{"formula": "triclinic C7H9N3O2", "sg": "No. 2", "xc": "r2SCAN+rVV10 shifted to the HSE06 gap", "calculated offset of the absorption onset above the band gap [eV]": 0.07}
{"formula": "DyNbO4", "sg": "I41/a", "case": "Dy on Nb's site, in the growth that favours it most", "xc": "r2SCAN with HSE06 band edges", "formation energy E_f of the defect with charge -1 for a Fermi level at the top of the valence band [eV]": 4.43, "formation energy E_f of the defect with charge -2 for a Fermi level at the top of the valence band [eV]": 5.68}
{"formula": "orthorhombic Mn3Fe2RhAs3", "sg": "No. 38", "xc": "r2SCAN with spin–orbit coupling", "magnetic anisotropy energy density [MJ/m³]": 0.15, "anisotropy energy E_ani [meV per magnetic atom]": 0.023, "anisotropy field [T]": 0.28, "κ (magnetic hardness)": 0.32, "BH_max limit [kJ/m³]": 237}
{"formula": "hexagonal Ta6FeGa2", "sg": "No. 189", "xc": "r2SCAN", "mean Fe spin moment together with the spin it induces in its surroundings [μ_B]": 0.36}
{"formula": "orthorhombic CuS2F", "sg": "No. 20", "xc": "r2SCAN+rVV10", "one-dimensional r.m.s. amplitude of vibration of copper atoms at 0 K [angstrom]": 0.050, "one-dimensional r.m.s. amplitude of vibration of sulfur atoms at 0 K [angstrom]": 0.053, "one-dimensional r.m.s. amplitude of vibration of fluorine atoms at 0 K [angstrom]": 0.068}
{"formula": "cubic Lu4Ir7Ge6", "sg": "No. 229", "xc": "r2SCAN", "germanium electric field gradient (Vzz) [×10²¹ V/m²]": -0.09}
{"formula": "YCu2As2O4Se2", "sg": "C2/m", "xc": "r2SCAN", "visible transmittance T_vis at a film thickness of 10 nm [%]": 58}
{"formula": "orthorhombic FeIrSi", "sg": "No. 62", "case": "193Ir Mössbauer spectrum", "xc": "r2SCAN", "quadrupole splitting (QS) at the Ir site [mm/s]": 1.34, "iridium electric field gradient (Vzz) [×10²¹ V/m²]": 8.65, "ηQ(Ir)": 0.17}